Calculations on Sc3P2Te in P6_3/mmc, No. 194 with r2SCAN meta-GGA yield a L* of 65, a CIELAB a* of -2, a b* (CIELAB color) of -5 and a C* (CIELAB color) of 5. Calculations on Cs3LaHo2Se6 in C2/m with r²SCAN+rVV10 yield an average volume per atom of 32.9 A^3/atom. Calculations on LaMgPd2 in Pmmn with r2SCAN meta-GGA yield a reflectance trough wavelength of 480 nm and a dip reflectivity R_dip of 41 %. With r2SCAN meta-GGA, we obtain for Rh5Y4Sr in P4/mmm, No. 123 a bulk modulus K of 98 GPa. With r2SCAN meta-GGA, we obtain for Ir6NpU in P4/mmm, No. 123 a minimum Ir–Ir interatomic distance of 2.81 Å, a shortest U–Ir distance of 2.81 Å and a shortest Np–Ir distance of 2.85 Å. Calculations on Au2MnMg in P4/mmm, No. 123 with r2SCAN meta-GGA yield a plasma energy of 7.40 eV, a square root of the mean-square Fermi velocity of 10.1 ×10⁵ m/s, a bulk resistivity × electron mean free path of 9.75 ×10⁻¹⁶ Ω m², a lowest plasma frequency ω_p of 7.26 eV, a largest principal value of ω_p of 7.68 eV and a ρλ along the most favorable axis of 9.01 ×10⁻¹⁶ Ω m². With r²SCAN+rVV10, we obtain for the 121Sb Mössbauer spectrum of Zn2Ag2Ca3Sb4 in P-3m1, No. 164 an average isomer shift relative to InSb of 1.50 mm/s. With r²SCAN+rVV10, we obtain for La2CaSe4 in I-42d, No. 122 a modulus of elasticity in shear of 33.4 GPa, a Young's modulus E of 84.9 GPa, a Poisson's ratio ν of 0.27, a volumetric mass density of 5.75 g/cm^3, a bulk modulus of elasticity of 61.9 GPa and a universal anisotropy index A^U of 0.26.